{"compound": "marcasite-type RuSb₂", "system": "(100) surface plane, 6.0 Å film", "method": "revTPSS", "remark": "doubtful: it includes the strain energy of another functional's geometry", "surface energy [J/m²]": 1.89}
{"compound": "IrCoGeSi", "space_group": "P21", "system": "(001) surface, 4.7 Å film", "method": "GGA-PBEsol", "surface energy [J/m²]": 1.59}
{"compound": "zinc-blende GaP", "space_group": "F4̄3m", "system": "(110) surface plane, 5.8 Å film", "method": "revPBE", "surface energy [J/m²]": 0.69, "measured": "surface energy = 0.94 J/m² ((110) face, fracture energy, fracture experiments)"}
{"compound": "rhombohedral Sb", "system": "(112̄0) surface plane, 4.4 Å film", "method": "PBEsol+D3(BJ)", "remark": "doubtful: it includes the strain energy of another functional's geometry", "surface energy [J/m²]": 0.67}
{"compound": "zinc-blende CdO", "system": "(110) surface plane, 5.4 Å film", "method": "r²SCAN", "remark": "doubtful: it includes the strain energy of another functional's geometry", "surface energy [J/m²]": 0.96, "measured": "CdO (Fm-3m): mean surface energy = 0.5 J/m² (rough surface enthalpy from heat of dissolution of powder, heat of solution calorimetry)"}
{"compound": "TaWN2", "space_group": "P3m1", "system": "(11-20) surface, 7.6 Å film", "method": "GGA-PBEsol", "surface energy [J/m²]": 1.49}
{"compound": "As4 Ga3 In2 P1", "space_group": "R3m", "system": "(112̄0) surface plane, 8.2 Å film", "method": "r²SCAN+D3(BJ)", "remark": "doubtful: it includes the strain energy of another functional's geometry", "surface energy [J/m²]": 0.77}
{"compound": "Cr1 N3 Sr3", "space_group": "P6₃/m", "system": "(0001) surface plane, 7.9 Å film", "method": "r²SCAN", "remark": "doubtful: it includes the strain energy of another functional's geometry", "surface energy [J/m²]": 0.76}
{"compound": "anatase HfO₂", "system": "(001) surface plane, 10.6 Å film", "method": "SevenNet-0 (machine-learned potential)", "surface energy [J/m²]": 1.26}
{"compound": "Re1 Sb4", "space_group": "P1̄", "system": "(010) surface plane, 19.4 Å film", "method": "optB88-vdW", "remark": "doubtful: it includes the strain energy of another functional's geometry", "surface energy [J/m²]": 0.55}
{"compound": "B1 Nb2 P1", "space_group": "P6₃/mmc", "system": "(112̄0) surface plane, 8.4 Å film", "method": "GGA-PBE", "surface energy [J/m²]": 2.84}
{"compound": "ScAlN2", "space_group": "P4/mmm", "system": "(110) surface, 8.6 Å film", "method": "GGA-PBEsol", "surface energy [J/m²]": 1.17}
{"compound": "MnP-type PtGe", "system": "(001) surface plane, 6.2 Å film", "method": "LDA", "remark": "doubtful: it includes the strain energy of another functional's geometry", "surface energy [J/m²]": 1.36}
{"compound": "Ni1 Ru5", "space_group": "Pmn2₁", "system": "(100) surface plane, 4.1 Å film", "method": "PET-OMat-S (machine-learned potential)", "surface energy [J/m²]": 2.87}
{"compound": "zinc-blende InSb", "system": "(110) surface plane, 6.9 Å film", "method": "rev-vdW-DF2", "remark": "doubtful: it includes the strain energy of another functional's geometry", "surface energy [J/m²]": 0.50}
{"compound": "Pb3Ge2Si", "space_group": "P3m1", "system": "(11-20) surface, 6.8 Å film", "method": "GGA-PBE", "surface energy [J/m²]": 0.41}